ordered Cs0.5Rb1.5PdH4 in No. 81, 2 GPa | HSE06 (remark: doubtful) | harmonic average of the effective mass of holes over crystal directions: 8.622 mₑ
BiSeI in P21/m, +1% biaxial strain in the (100) plane | SevenNet-l3i5+D3(BJ) (machine-learned potential) | strain energy Es: 0.569 meV per atom | mean in-plane stress σ∥ (positive = tensile): 0.263 GPa